Computed values

Compound, Symmetry, Functional, Result
In3PSb2, Imm2, AM05, lowest zone-centre optic mode frequency (negative when imaginary) 38.16 1/cm
Zr₃Sb₂, R3̄m, OFR2, V/N 24.5 Å³/atom
HgZn₃S₂Se₂, Pmm2, BEEF-vdW, lowest zone-centre optic mode frequency (negative when imaginary) 28.61 1/cm
Zn₄STe₃, P3m1, DFT-PBEsol, Debye temperature derived from elastic moduli 238.5 K